DFT results

Crystal	Symmetry	Functional	Mean bond length at the Ir site for 11-fold coordination [Å]	Mean bond length at the Rh site for 11-fold coordination [Å]
RhIr5Si4	C2/m, monoclinic	r²SCAN	2.679	2.664